| formula | system | theory | remark | Rice-Wang embrittlement energy per solute atom, signed negative for embrittlers and positive for cohesion enhancers, solute not redistributed after cleavage [eV] |
|---|---|---|---|---|
| Cl at the Σ5 (210)[001] symmetric tilt grain boundary in fcc Cu | one solute atom per 0.86 nm² | RPBE | only its sign in r2SCAN was checked against measurements | -2.68 |